DFT results

Calculations on Pb(Si) (site 6 of 9) in monoclinic Ge5Si9C2 in Cm, No. 8 (1-in-27 replacement) with r2SCAN yield a cell parameter a of 6.516 Å, a unit-cell parameter b of 3.762 Å, a c-axis lattice parameter of 24.74 Å, a ⟨dNN⟩ (dopant site, 4-fold coordination) of 2.551 Å and a ΔV/V (per-atom volumes) of 1.692 %.

With r2SCAN, we obtain for trigonal InGaAsSb in P3m1, No. 156 a cell parameter a of 4.314 Å, a c-axis lattice parameter of 7.117 Å, a volumetric mass density of 5.519 g/cm³, a mean NN distance of 2.559 Å and a mean interatomic distance between gallium and its 4 nearest neighbouring atoms of 2.606 Å.

With HSE06, we obtain for Au(Ga) in hexagonal YGaO3 in P63cm, No. 185 (1-in-6 replacement) a cell parameter a of 6.113 Å, a c-axis lattice parameter of 11.59 Å, a ⟨dNN⟩ (dopant site, 5-fold coordination) of 2.166 Å and a ΔV/V (per-atom volumes) of 2.350 %.

Calculations on HfSn2S6 in C2/m with r2SCAN+D3(BJ) yield a cell parameter a of 13.39 Å, a unit-cell parameter b of 3.641 Å, a c-axis lattice parameter of 8.758 Å, a volumetric mass density of 4.904 g/cm³, a mean NN distance of 2.550 Å and a β (conventional cell) of 105.3 deg.